crystal; symmetry; functional; result
FrAgSnCl₆; P312, no. 149; PET-MAD-S 1.6+D3(BJ) (machine-learned potential); formation energy -1.34 eV per atom
TaRhNi₂; Amm2, no. 38; TM; DOS near EF (about ±0.4 eV) 0.490 states/eV per atom